Calculated properties

[HISS] monoclinic HfO2 (P21/c), interstitial F, net spin 1 μB at charge 0 and 0 μB at charge -1, in a metastable form at charge 0 (remark: such barriers missed their lab check, and real ones can be far lower): classical capture barrier from the configuration-coordinate curves (electron capture at charge 0) = 1.29 eV, Marcus capture barrier (electron capture at charge 0) = 1.46 eV